Formula	Case	Theory	Remark	Result
unsupported 4-cation-layer slab model of the rutile (P42/mnm) SnO<sub>2</sub> (110) surface	2×1 cell, 1 × (O → 2 Cl) on each face, 43 Å² cell	LDA on r2SCAN+rVV10 geometries	not checked against measurements	E<sub>surf</sub> (mean of both faces, relative to the crystal and free HCl and H2O at 0 K) 0.49 J m-2; formation energy relative to bulk rutile (P42/mnm) phase and gas-phase HCl and H<sub>2</sub>O at 0 K 165.2 meV per cation; substitution energy per O replaced with 2 Cl, relative to the clean slab, with HCl as reactant and H<sub>2</sub>O as by-product (negative if exothermic) -2.289 eV; size of the vacuum-level shift from one face to the other 0.00 eV
unsupported 6-cation-layer HfO<sub>2</sub> (010) slab cleaved from the antipolar Pbca phase	indexing cell 10.0 Å × 5.2 Å × 5.0 Å, HF uptake of 2 per 50 Å² per side	r2SCAN+rVV10	not checked against measurements	E<sub>surf</sub> (mean of both faces, relative to the crystal and free HF at 0 K) 0.32 J m-2; formation energy relative to monoclinic P21/c bulk and gas-phase HF at 0 K 108.7 meV per cation; E<sub>rel</sub> of the parent crystal (reference: bulk monoclinic P21/c) 24.0 meV per cation
unsupported (101) nanosheet comprising 8 cationic layers of m-Hf<sub>0.5</sub>Zr<sub>0.5</sub>O<sub>2</sub> (P21/c)	3 H<sub>2</sub>O adsorbed on each side of the slab per 41 Å² cell, alternating Hf and Zr cation planes	r2SCAN on r2SCAN+rVV10 geometries	the same calculation in r2SCAN+rVV10 missed its lab check	E<sub>surf</sub> (mean of both faces, relative to the crystal and free H2O at 0 K) 0.00 J m-2; total-energy change on adsorption per H<sub>2</sub>O added to the pristine slab (negative if stabilizing) -1.515 eV
a free-standing (010) film of 6 cation layers cut from antipolar orthorhombic (Pbca) ZrO2	indexed on a 10.1 × 5.3 × 5.1 Å cell, with 2 HF taken up on each face per 51 Å² cell	r2SCAN on r2SCAN+rVV10 geometries	not checked against measurements	E<sub>surf</sub> (mean of both faces, relative to the crystal and free HF at 0 K) 0.09 J m-2; formation energy relative to monoclinic P21/c bulk and gas-phase HF at 0 K 63.1 meV per cation; E<sub>rel</sub> of the parent crystal (reference: bulk monoclinic P21/c) 39.8 meV per cation